First-principles data

BiFeO<sub>4</sub> (I4<sub>1</sub>md, No. 109); HSE06 (remark: doubtful: a missing or small moment may come from starting with too little spin, or none); magnetization M: 0.5 μ_B/atom
Ni<sub>2</sub>Pt<sub>3</sub>Pd<sub>2</sub> (I4mm, No. 107); LDA; magnetization M: 0.3 μ_B/atom
TlNp<sub>3</sub> (Pm-3m, No. 221); WC; magnetization M: 3.0 μ_B/atom
Mn<sub>3</sub>Ru<sub>5</sub> (I4/mmm, No. 139); MS-B86bl (remark: not the ground state); magnetization M: 0.5 μ_B/atom
LiGdS<sub>2</sub> (R-3m, No. 166), fixed GdInS<sub>2</sub> cell; PBEsol; magnetization M: 1.8 μ_B/atom
rubidium manganese trichloride (P4/mbm, No. 127), parallel magnetic moments; HSE06; magnetization M: 1.0 μ_B/atom
RhCo (P-3m1, No. 164); LDA; magnetization M: 0.9 μ_B/atom
Ca2MnBiO6 (C2/m), -2.4% uniaxial strain along [010]; PBEsol; magnetization M: 0.3 μ_B/atom
BiMnRb (P4/nmm, No. 129); r2SCAN (remark: not the ground state); magnetization M: 1.7 μ_B/atom
PrVOSe2 (C2/m); HSE06; magnetization M: 0.8 μ_B/atom
Ni<sub>3</sub>FeS<sub>4</sub> (P-43m, No. 215), +3% (001) biaxial strain; r2SCAN; magnetization M: 0.0 μ_B/atom
MnCuO<sub>2</sub> (P-1, No. 2), +1% strain along the [100] axis, no transverse cell relaxation; PBEsol; magnetization M: 0.0 μ_B/atom
CrMn<sub>7</sub> (I4/mmm, No. 139); r2SCAN (remark: doubtful); magnetization M: 0.9 μ_B/atom
NiLaO<sub>3</sub> (P4/mbm, No. 127); HSE06; magnetization M: 0.2 μ_B/atom
Ir<sub>3</sub>Cr (Pm-3m, No. 221); OFR2; magnetization M: 0.3 μ_B/atom
RhCoCl<sub>6</sub> (R-3, No. 148), at p = 6 GPa; revTPSS; magnetization M: 0.3 μ_B/atom
Ni<sub>6</sub>PdIr<sub>2</sub>Fe<sub>3</sub> (Pmm2, No. 25), -2.4% (001) biaxial strain; HSE06; magnetization M: 1.4 μ_B/atom
Fe<sub>2</sub>RuCa<sub>3</sub>O<sub>9</sub> (P4/mmm, No. 123), fixed Sr<sub>3</sub>RuFe<sub>2</sub>O<sub>9</sub> cell; HSE06 (remark: doubtful: the cells may be in different spin or electronic states, so their differences needn't come from the stated change); magnetization M: 0.6 μ_B/atom
VReFe4 (F-43m); SCAN (remark: doubtful); magnetization M: 1.4 μ_B/atom
Ga<sub>3</sub>FeMn<sub>2</sub> (P4/mmm, No. 123), fixed Mn<sub>2</sub>FeAl<sub>3</sub> cell; PBEsol; magnetization M: 0.0 μ_B/atom
TiCo2Al2 (R3m), -1% uniaxial strain along [0001]; r2SCAN; magnetization M: 0.4 μ_B/atom
PtCoAs (F-43m, No. 216), fixed CoNiAs cell; MS-B86bl; magnetization M: 0.1 μ_B/atom
HgMnCl<sub>2</sub> (C2/m, No. 12); PBEsol+U; magnetization M: 0.0 μ_B/atom
SmNi2Sb2 (I4/mmm); r2SCAN+SOC (remark: not the ground state); magnetization M: 1.1 μ_B/atom